DFT results

LDA predicts that Mg-doped rock-salt SrO (2 Mg replacing Sr in 16 formula units) (one quasi-random cell, stress-free, space group Cm, pseudocubic axes a ≤ b ≤ c, single domain at 0 K and fixed strain) (remark: the same calculation in r2SCAN+rVV10 missed its lab check) has an orientationally averaged static dielectric constant of 26.3, a static dielectric constant along a of 39.1, a b-axis static dielectric constant of 19.9 and a zero-frequency relative permittivity for E ∥ c of 19.9.
PBEsol predicts that BaTiO3 (perovskite, 8 f.u. cell, 3 La in place of Ba, 3 Al in place of Ti) (one quasi-random cell, stress-free, space group Cm, pseudocubic axes a ≤ b ≤ c, single domain at 0 K and fixed strain) (remark: the same calculation in r2SCAN+rVV10 missed its lab check; a very soft mode makes the permittivity uncertain along one axis; functionals disagree over twofold along one direction; the cell is polar, so this may be a frozen ferroelectric's response) has an orientationally averaged static dielectric constant of 274, a static dielectric constant along a of 68.2, a b-axis static dielectric constant of 376 and a zero-frequency relative permittivity for E ∥ c of 376.
PBEsol gives tetragonal (P42/nmc) ZrO2 with Ga on 3.12% of the cation sites and V on 3.12% of the cation sites (stress-free, one quasi-random Zr30GaVO64 cell) (remark: the same calculation in r2SCAN+rVV10 missed its lab check) a tr(ε^S)/3 (static, relative) of 45.5, a smallest eigenvalue of the static εr tensor at zero strain change of 21.3, an intermediate principal static dielectric constant (strain-clamped) of 56.1 and a largest eigenvalue of the static dielectric tensor at fixed strain of 59.0.
PBEsol predicts that Hf0.5Zr0.5O2 (polar orthorhombic, No. 29) doped with Si and Ce on 6.25% and 6.25% of the cation sites respectively (stress-free, one quasi-random Hf14Zr14Si2Ce2O64 cell) has a tr(ε^S)/3 (static, relative) of 27.8, an εa at fixed strain (static, long axis) of 21.6, a static dielectric tensor component ε22 at constant strain of 28.6 and a static dielectric constant along the polar c axis at fixed strain of 33.3.